Simulation summary

When tetragonal Li4CuAlSe4 in I-42m is calculated with HSE06 hybrid DFT, the volume is 19.4 Å³/atom.
We ran r2SCAN meta-GGA on trigonal MnCrSbO6 in P312 and found that its volume is 10.2 Å³/atom.